Simulation summary

According to HSE06 on r²SCAN geometries, a Zn atom (bonded to 4 O at 1.91 to 2.08 Å) in amorphous InGaZnO4 of low density (5.24 g/cm³) (defect-free, quenched sample 4) (remark: such values missed their lab check; a learned potential made the glass) has a ⁶⁷Zn C_Q of -8.6 MHz.
At the DFT-r2SCAN level, a recoiling O atom in SiO2 (α-quartz structure, bonded to 2 Si, 180-atom cell at 0 K, kicked about 3° off [11-20], 22° from pointing at a bonded neighbour, on a line that passes 0.3 Å from the O atom 4.9 Å ahead, one trajectory after a recoil of 39.1 eV) (remark: not checked against measurements) shows a highest potential energy of any trajectory frame, referenced to the ideal crystal of 28.03 eV.